| Crystal | System | Method | Remark | Result |
|---|---|---|---|---|
| a-Si3N4 slab terminated by NH2 (4.3 nm⁻²) and NH (4.3 nm⁻²) | reaction N-H* + SiMe2(nOct)(NMe2) → N-SiMe2(nOct)* + HNMe2 (SiMe2(nOct)(NMe2) = (dimethylamino)dimethyl(octyl)silane), 2.33 nm² periodic slab model | rev-vdW-DF2//r2SCAN+rVV10 | not checked against measurements; its edge-sharing tetrahedra may be unusually reactive; one patch of a glass that a learned potential made; the slab has a lower form | reaction energy (from the separated reactants to the adsorbed products) -1.23 eV; reaction energy (from the separated reactants to the separated products) -0.75 eV; desorption energy of the gaseous product 0.48 eV |
| CCHCHCHCHC + O → CCHCHCCHC + OH reaction with all species adsorbed on Ru(10-11) | - | r2SCAN+rVV10//rev-vdW-DF2 | not checked against measurements | reaction energy (each species adsorbed separately) 0.08 eV |
| *AlH(CH3)2Cl → *Al(CH3)2Cl + *H on the Al/Co-terminated CoAl(110) facet | - | rev-vdW-DF2 | this method puts whole depositions too far uphill | reaction energy (each species adsorbed separately) -0.39 eV |
| H2_ads → 2 H_ads on Mo(110) (preadsorbed Cp, 1.7 nm⁻²) | periodic surface cell of 1.75 square nanometres | RPBE//rev-vdW-DF2 | not checked against measurements | reaction energy (each species adsorbed separately) -0.77 eV |
| bare tungsten(110) | reaction MoOCl4 → MoOCl3* + Cl* at a full inhibitor layer of 3-hexyne (bound by hexyne → C6H9* + ½ H2; 3.4 per nm²), less one molecule per cell,, 1.48 nm² periodic slab model | r2SCAN+rVV10 | not checked against measurements | reaction energy (from the separated reactants to the adsorbed products) -5.68 eV |
| reaction Mo(cyclo[CCHCHCHCHCH])* → Mo* + cyclo[CCHCHCHCHCH]* on Si-terminated tetragonal MoSi2(112) | - | r2SCAN+rVV10//rev-vdW-DF2 | this method puts whole depositions too far uphill | reaction energy (each species adsorbed separately) 1.67 eV |
| H-precovered Si0.5Ge0.5(001)-(2×1), reaction site excepted, under −2.0% epitaxial strain to match Si | reaction Ge2H6(g) → GeH3* + GeH3* (dissociative adsorption; GeH3 goes to the Si atom and GeH3 to the Ge atom) at the two atoms of one dimer (bare Si and bare Ge), 2.36 nm² simulation cell | HSE06-D3(BJ)//r2SCAN+rVV10 | not checked against measurements; one random arrangement of the alloy; other bonds change too; the product isn't quite the equation's | reaction energy (from the separated reactants to the product) -1.17 eV |
| hydrogenated amorphous silicon carbide (a-SiC:H, 42 at.% H, Si40C44H60 cell) | reaction Si-H + HF → Si-F + H2 of one molecule with one Si-H bond, scissile bond 1.5 Å, one site picked for low product energy, Si reaction center bound to 1 H and 3 C, departing H bound to 1 Si | r2SCAN+rVV10 | this method missed its lab check on reaction energies; the glass is a bond-switching model | reaction energy (from the free gas and the empty glass, with the by-product removed to the gas, negative if favourable) -1.56 eV |
| CH3 + O → CH2 + OH reaction with all species adsorbed on Rh(211) | - | rev-vdW-DF2 | not checked against measurements | reaction energy (each species adsorbed separately) -0.19 eV |
| Cu2O(100) with 5.6 bridging OH/nm² (model of native copper oxide) | reaction C6H6N* + H2O → aniline + OH* at a full inhibitor layer of aniline (bound by aniline + OH* → C6H6N* + H2O; 4.2 per nm²), 1.43 nm² periodic slab model | r2SCAN+rVV10 | this method missed its lab check on layers' densities and losses; the gaseous product is hardly bound there | reaction energy (from the separated reactants to the adsorbed products) 0.80 eV |
| methylated amorphous SiO2 with 2.8 Si-CH3/nm² and 1.4 OH/nm² (model of SiOCH) | reaction Hthd → thd* + H* (by O-H scission, opening one of the surface's Si-O bonds; Hthd = 2,2,6,6-tetramethyl-3,5-heptanedione (enol)), 1.45 nm² periodic slab model | HSE06-D3(BJ)//r2SCAN+rVV10 | not checked against measurements; one patch of a glass that a learned potential made; the slab may have a lower form | reaction energy (from the separated reactants to the adsorbed products) -0.09 eV |
| Ti(CH3)Cl(a) → Ti(CH3)(a) + Cl(a) step on the C49-TiSi2(021) slab terminated by Si (bulk cell with a < c < b) | - | r2SCAN+rVV10//rev-vdW-DF2 | this method puts whole depositions too far uphill | reaction energy (each species adsorbed separately) 0.25 eV |
| the reaction IrF* → Ir* + F* on Ir(211) | - | RPBE//rev-vdW-DF2 | this method puts whole depositions too far uphill | reaction energy (each species adsorbed separately) 0.52 eV |
| Ti(NH3)F4* dissociation into TiF4* and NH3* on the N/Ti-terminated TiN(100) surface | - | RPBE//rev-vdW-DF2 | this method puts whole depositions too far uphill | reaction energy (each species adsorbed separately) 0.36 eV |
| bare copper(111) | reaction [C2H3O2]* + Hf(NO3)4 → NO3* + [C2H3O2]Hf(NO3)3* at a full inhibitor layer of acetic acid (bound by AcOH → C2H3O2* + ½ H2; 6.7 per nm²), less one molecule per cell,, 1.48 nm² periodic slab model | r2SCAN+rVV10 | not checked against measurements | reaction energy (from the separated reactants to the adsorbed products) -1.47 eV |
| *NHCHCHNH → *NHCHCHN + *H on the Al/Ni-terminated NiAl(110) facet | - | RPBE//rev-vdW-DF2 | not checked against measurements | reaction energy (each species adsorbed separately) -0.48 eV |